Sc2BeZn3 (space group R-3m)
functional: isotropic Eliashberg theory in PBEsol
isotropic Eliashberg T$_c$: 1.9 K

Pb$_2$TlMgY$_2$ (space group No. 71)
functional: isotropic Eliashberg theory in PBEsol
isotropic Eliashberg T$_c$: 0.2 K

MoSc$_2$C$_2$N (space group No. 164)
functional: isotropic Eliashberg theory in PBEsol
isotropic Eliashberg T$_c$: 16.7 K

Sn$_2$Lu (space group No. 63)
functional: isotropic Eliashberg theory in PBEsol
isotropic Eliashberg T$_c$: 0.3 K

RhCaSi$_2$ (space group No. 63)
functional: isotropic Eliashberg theory in PBEsol
isotropic Eliashberg T$_c$: 4.2 K

BeRh$_6$CaSi$_3$ (space group No. 187)
functional: isotropic Eliashberg theory in PBEsol
isotropic Eliashberg T$_c$: 0.0 K

Tl$_2$Ba (space group No. 74)
functional: isotropic Eliashberg theory in PBEsol
isotropic Eliashberg T$_c$: 0.0 K

Ru$_2$YSi$_2$ (space group No. 139)
functional: isotropic Eliashberg theory in r²SCAN
isotropic Eliashberg T$_c$: 0.0 K

AlAuSr (space group No. 198)
functional: isotropic Eliashberg theory in PBEsol
isotropic Eliashberg T$_c$: 0.0 K

A15 OsMo$_3$
functional: isotropic Eliashberg theory in PBEsol
isotropic Eliashberg T$_c$: 15.9 K
expt.: superconducting temperature 12.7 K (A15, highest reported, composition may deviate from 3:1)

ordered Ba$_{0.25}$Sr$_{0.5}$Ca$_{0.25}$ (space group No. 123)
functional: isotropic Eliashberg theory in PBEsol
isotropic Eliashberg T$_c$: 0.0 K

BaLi$_2$Ge$_2$ (space group No. 139)
functional: isotropic Eliashberg theory in PBEsol
isotropic Eliashberg T$_c$: 1.4 K